crystal optics for second-harmonic generation (r2SCAN+rVV10's bands, shifted to HSE06's gap) gives Cs2TlTaS4 (Aem2) (wavelength: 2090) a walk-off angle along the optimal phase-matching direction at 2090 nm of 3.2 °, an optical birefringence at 2090 nm of 0.120 and a shortest phase-matched second-harmonic wavelength of 473 nm.